At the r²SCAN level, the (100) surface of SrSbO2Cl (Cmcm) (5.6 Å film) shows an E_vac − E_CBM of 3.71 eV. At the r2SCAN+rVV10 level, the (110) facet of monoclinic lead dioxide (C2/m) (8.8 Å slab) shows an E_vac − E_CBM of 6.44 eV.